r2SCAN+rVV10 gives the initially bare bixbyite In2O3(111) surface at an adsorbed HCl coverage of 6.8 nm⁻² (simulation cell with a 1.78 nm² cross-section parallel to the surface) (remark: a rebuilt layer, which a real surface needn't reach; from a provisional projection) a ⟨ICOHP⟩ of intact In–O backbonds, after modification, surface In with 1 added Cl of -3.48 eV.